Compound & Space group & System & Functional & Result \\
\hline
Co$_{4}$Pd & No. 87 & (2 3 1) face & r2SCAN+rVV10 & surface energy 2.51 J/m² \\
Mg$_{3}$TiO$_{5}$ & No. 194 & - & DFT (r2SCAN) & net moment 0.00 μB per atom \\